Task: estimate the r2SCAN meta-GGA result for tetragonal AlVO4 [I-4, no. 82].
Answer: electron mass m* in the basal (ab) plane 5.2 m0 and electron effective mass along [001] 4.0 m0